PrAu2In in Fm-3m | DFT-r2SCAN | ε2 at 0.5 eV excluding the intraband (Drude) term: 64 | ε2 at 0.75 eV excluding the intraband (Drude) term: 60 | ε2 at 1 eV excluding the intraband (Drude) term: 47 | ε2 at 1.25 eV excluding the intraband (Drude) term: 38 | ε2 at 1.5 eV excluding the intraband (Drude) term: 31 | ε2 at 2 eV excluding the intraband (Drude) term: 9.3
V3Ge in P4/mmm | DFT-r2SCAN | ε2 at 0.5 eV excluding the intraband (Drude) term: 47 | ε2 at 0.75 eV excluding the intraband (Drude) term: 54 | ε2 at 1 eV excluding the intraband (Drude) term: 44 | ε2 at 1.25 eV excluding the intraband (Drude) term: 35 | ε2 at 1.5 eV excluding the intraband (Drude) term: 31 | ε2 at 2 eV excluding the intraband (Drude) term: 31
tetragonal Zr2NiPtCu2In2 in P-4m2 | DFT-r2SCAN | ε2 at 0.5 eV excluding the intraband (Drude) term: 6.7 | ε2 at 0.75 eV excluding the intraband (Drude) term: 21 | ε2 at 1 eV excluding the intraband (Drude) term: 42 | ε2 at 1.25 eV excluding the intraband (Drude) term: 31 | ε2 at 1.5 eV excluding the intraband (Drude) term: 25 | ε2 at 2 eV excluding the intraband (Drude) term: 15
orthorhombic Y-Pt-In compound Y3Pt4In4 in Immm | DFT-r2SCAN | ε2 at 0.5 eV excluding the intraband (Drude) term: 77 | ε2 at 0.75 eV excluding the intraband (Drude) term: 64 | ε2 at 1 eV excluding the intraband (Drude) term: 36 | ε2 at 1.25 eV excluding the intraband (Drude) term: 28 | ε2 at 1.5 eV excluding the intraband (Drude) term: 24 | ε2 at 2 eV excluding the intraband (Drude) term: 13